| Crystal | Symmetry | System | Theory | Remark | Result |
|---|---|---|---|---|---|
| BiSe<sub>5</sub>Y<sub>6</sub> | C2/m, #12 | neutral B<sub>i</sub>, 36-atom cell | LDA | - | average DOS within approximately ±0.4 eV of the Fermi level 0.435 states/eV per atom |
| NbRu<sub>2</sub>Ta<sub>2</sub>W | Cmmm, #65 | neutral Nb<sub>Ru</sub>, 24-atom cell | HSE06 | - | average DOS within approximately ±0.4 eV of the Fermi level 0.291 states/eV per atom |
| Fe<sub>3</sub>VZr<sub>2</sub> | R-3m, #166 | Na<sub>Zr</sub>, 1 in 8 | r2SCAN+rVV10 | doubtful | average DOS within approximately ±0.4 eV of the Fermi level 0.734 states/eV per atom; spin polarization around the Fermi energy 12.35 %; net spin magnetic moment per cell 14.01 Bohr magnetons; largest on-site spin moment 2.468 Bohr magnetons |
| HfPtRhZn | I-4m2, #119 | neutral V<sub>Pt</sub>, 32-atom cell | HSE06 | - | average DOS within approximately ±0.4 eV of the Fermi level 0.275 states/eV per atom |
| Ge<sub>2</sub>Sn | I-4m2, #119 | Sb<sub>Ge</sub> (next to 4 Sn), 1 in 20 | r2SCAN | - | average DOS within approximately ±0.4 eV of the Fermi level 0.155 states/eV per atom |
| AlMn<sub>3</sub>V<sub>2</sub> | P4/mmm, #123 | - | PBEsol | - | average DOS within approximately ±0.4 eV of the Fermi level 0.793 states/eV per atom; spin polarization around the Fermi energy -49.43 %; largest on-site spin moment 0.959 Bohr magnetons |
| Ti3InS6 | P-3m1 | Cl substituting for S (site 1 of 3), 1 in 24 | GFN1-xTB (tight binding) | - | average DOS within approximately ±0.4 eV of the Fermi level 1.719 states/eV per atom |
| MgTi4O8 | I-4m2 | - | PBEsol+U | doubtful: a missing or small moment may come from starting with too little spin, or none | average DOS within approximately ±0.4 eV of the Fermi level 0.328 states/eV per atom |
| Hf8AlGaGe2B4 | Imm2 | - | r2SCAN | doubtful: the cells may differ in a second way, such as a distortion that only some of them made, so their differences needn't come from the stated change | average DOS within approximately ±0.4 eV of the Fermi level 0.454 states/eV per atom; mixing enthalpy with respect to P-6m2 Hf<sub>4</sub>GaGeB<sub>2</sub> and P-6m2 Hf<sub>4</sub>AlGeB<sub>2</sub> -0.851 meV/atom |
| C<sub>2</sub>TaZr | P3m1, #156 | Hf<sub>Ta</sub> (site 2 of 3), 1 in 9 | HSE06 | - | average DOS within approximately ±0.4 eV of the Fermi level 0.206 states/eV per atom |
| InPd<sub>2</sub>RhSc<sub>4</sub> | R-3m, #166 | - | r2SCAN | - | average DOS within approximately ±0.4 eV of the Fermi level 0.582 states/eV per atom |
| In<sub>3</sub>Ir | P4<sub>2</sub>/mnm, #136 | - | r2SCAN | - | average DOS within approximately ±0.4 eV of the Fermi level 0.289 states/eV per atom |